Computed values

Compound; Case; Theory; Remark; Result
amorphous InGaZnO4; "Zn atom (bonded to 4 O; 3.95 Å from the defect) at interstitial H (charge -1; as a hydroxyl; nearest metals Zn at 2.4 Å, Ga at 2.6 Å, In at 2.6 Å, In at 2.9 Å and Zn at 3.2 Å)"; HSE06 on r²SCAN geometries; "such values missed their lab check; a learned potential made the glass; it may ionize in a larger cell; metals trap two of the electrons, and in HSE06 such forms are almost never as stable as charge +1; includes a lasting rearrangement of the glass; the sign means little, as η is near 1"; quadrupole coupling C_Q of ⁶⁷Zn 20.9 MHz
pristine Ru(0001); "reaction HfCp(NMe2)3 → C11H22HfN3* + H* (by C-H scission; HfCp(NMe2)3 = (cyclopentadienyl)tris(dimethylamido)hafnium) at a full inhibitor layer of hexafluoroacetylacetone (enol) (bound by Hhfac → C5HO2F6* + ½ H2; 2.5 per nm²), 1.57 nm² cell, gas at 10 Pa"; transition-state theory on r²SCAN+rVV10; "not checked against measurements; a product has no bond to the surface, and might desorb; an unconfirmed saddle; the inhibitors move aside, over an unknown barrier; with estimated vibrations"; log10 of the reverse rate constant in s⁻¹ (250 °C) 3.2